[PET-MAD, harmonic, on a structure that the potential relaxed and DFT didn't] N6Ti3W (Ia-3, cubic): lowest optical phonon at Γ (negative if imaginary) by a learned potential = -96 cm⁻¹, highest phonon at Γ without the LO shift by a learned potential = 862 cm⁻¹, lowest phonon among the waves that double the cell (negative if imaginary) by a learned potential = -74 cm⁻¹, most imaginary phonon (negative, or 0 if there is none) by a learned potential = -96 cm⁻¹, top of the phonon spectrum by a learned potential = 870 cm⁻¹
[r²SCAN] TiNb3PS5 (P21): net moment = 0.0 μB per atom